Calculated properties

wurtzite GaN (space group P6$_{3}$mc, No. 186), pair made of Be at an interstitial site and a Zn-for-Ga substitution, charge +1, Cs symmetry, atom: the defect's Be, with 3 N, 1 Zn and 3 Ga as neighbours | r2SCAN | highest single-atom vibrational wavenumber with all other atoms frozen 785 1/cm | ν̃_E (intermediate-stiffness axis, all other atoms fixed) 650 1/cm | Einstein wavenumber along the softest principal axis (all other atoms fixed) 484 1/cm
HI adsorbed on the Al-terminated NiAl(100) surface | detailed balance with unit sticking on optB88-vdW//rev-vdW-DF2 (remark: the same calculation in rev-vdW-DF2 missed its lab check on binding energies; some starts fell apart, so it may be short-lived) | log10 k$_{des}$ (s⁻¹) at 200 °C 11.0 | log10 k$_{des}$ (s⁻¹) at 300 °C 11.4 | log10 k$_{des}$ (s⁻¹) at 400 °C 11.8
amorphous gallium-zinc oxide (5:1 Ga:Zn), O atom (bonded to 2 Ga and 1 Zn; 2.42 Å from the defect) (the higher in coupling of 2 such) at interstitial H (charge -1; as a hydroxyl; nearest metals Ga at 2.5 Å, Zn at 2.6 Å, Ga at 2.7 Å, Zn at 2.8 Å and Ga at 3.0 Å) | r2SCAN (remark: such values missed their lab check; a learned potential made the glass; metals trap two of the electrons) | ¹⁷O QCC (C_Q) 4.88 MHz | electric field gradient asymmetry parameter 0.52
NiSi (space group Pnma), Bi migration by the vacancy mechanism, on Si's site, paired with a vacancy of Si, axes b < a < c, rich limits set by the pure elements or spontaneous vacancies, ignoring other compounds | r2SCAN (remark: this method missed its lab check; diffusion in real samples may be far faster) | diffusion activation energy at the equilibrium vacancy concentration under Ni-rich conditions 1.46 eV | diffusion activation energy at the equilibrium vacancy concentration under Si-rich conditions 2.40 eV
reaction Ti(CH3CH(CH2)O)(CH3CH(CH3)O)3* → Ti(CH3CH(CH3)O)3* + CH3CH(CH2)O* on Si/Ti-terminated Ti5Si3(0001) | harmonic transition-state theory on optB88-vdW//rev-vdW-DF2 (remark: the same calculation in rev-vdW-DF2 missed its lab check on barriers; the program warned about an electronic state; the barrier may be too low, as DFT didn't follow the whole path) | log10(k$_{f}$/s⁻¹) at 200 °C 9.5 | log10(k$_{f}$/s⁻¹) at 300 °C 10.2 | log10(k$_{f}$/s⁻¹) at 400 °C 10.6 | log10 of the reverse rate constant in s⁻¹ at 300 °C, per site at unit coverages 1.6
fluorinated rutile GeO2(110), with 5.6 terminal F and 5.6 bridging F per nm², recoil ejection of F from the surface, kick along the outward normal to the F atom, which has 1 F-Ge bond to the surface and is outermost, 1.07 nm² cell at 0 K | r2SCAN+rVV10 on r2SCAN geometries (remark: not checked against measurements) | frozen-geometry removal energy E$_{rem}$ of neutral F 5.03 eV
the reaction Ru(cyclo[CH2CHCHCHCHCH])* → Ru* + cyclo[CH2CHCHCHCHCH]* on Al/Ru-terminated RuAl(110) | r2SCAN+rVV10//rev-vdW-DF2 (remark: this method puts whole depositions too far uphill; an adsorbate's ring lies on the surface, and has nearly left its metal; the slab's lower magnetic state isn't used) | ΔE$_{rxn}$ (species adsorbed separately) 0.41 eV
substitutional Si on the C site near the Al$_{2}$O$_{3}$/4H-SiC(0001) interface, 3.2 Å into the 4H-SiC from interface 2, the C face, (000-1), of 4H-SiC against Al2O3, at a site bonded to 4 Si | HISS (remark: one site in one model; one charge is only metastable; the same calculation in HSE06 missed its lab check) | thermodynamic charge-state transition energy (+2/+1) measured from the valence band top of 4H-SiC -0.17 eV
short-circuited WSi$_{2}$(110)/wurtzite AlN(0001)/WSi$_{2}$(110) capacitor, 8 cation planes thick, tetragonal WSi2 strained to fit the film, abrupt single-domain model, polarized from bottom to top, with one N vacancy in the outermost layer at the bottom interface, one per 75 Å², neutral cell, planes counted from the interface that the polarization points away from | r2SCAN+rVV10 (remark: not checked against measurements; an electrode reconstructed) | average cation charge from Bader analysis in cation layer 7 2.40 e | average cation charge from Bader analysis in cation layer 8 2.26 e
wurtzite ZnO (space group P63mc), Cu on Zn's site next to S on O's site, charge +1, spin 1, about Cs symmetry, nucleus: Cu with 3 O at 1.88 to 1.90 Å and 1 S at 2.24 Å, part of the defect and with the most spin | DD-PBE0 on HSE06 geometries (remark: transition-metal guests' couplings missed their lab check; much of the isotropic part may be the PAW potential's error; the orbital term is left out, and may be large) | copper-63 isotropic hyperfine parameter -241 MHz
(101) face of alpha-cristobalite SiO$_{2}$ with 2.4 O-bound trimethylsilyl groups and 2.4 OH groups per square nanometre, N atom (in a molecule with no bond to the surface; bonded to 2 C and Sn; one of 3 alike) of intact adsorbed Sn(NMe2)4, coverage 0.61 per nm² | HSE06 ΔSCF on r2SCAN+rVV10 geometries (remark: not checked against measurements; one of several forms of this termination; at best metastable, as a reacted form is lower) | N 1s CLS w.r.t. N coordinated to 2 C and 1 Sn in a free Sn(NMe2)4 molecule -0.53 eV
monoclinic ZrO$_{2}$, pair made of a Si-for-Zr substitution and a Nb-for-Zr substitution, charge -1, spin 1, about C1 symmetry, nucleus: O with 2 Zr at 2.04 to 2.12 Å and 1 Nb at 2.18 Å, 2.18 Å from the atom with the most spin | DD-PBE0 on HSE06 geometries | isotropic hyperfine interaction with the oxygen-17 nucleus 1.00 MHz | anisotropic ¹⁷O hyperfine coupling constant b (A∥ = a + 2b) 1.76 MHz | oxygen-17 quadrupole coupling constant (QCC) 1.18 MHz | ∫(ρ↑ − ρ↓) dV over the atom's Voronoi cell 0.051 electrons